First-principles data

Formula	Space group	Functional	Electron effective mass [m_e]
rhombohedral cesium dibromoiodide	R-3m	HSE06	0.78
tetragonal B2NP	P-4m2	TASK	0.29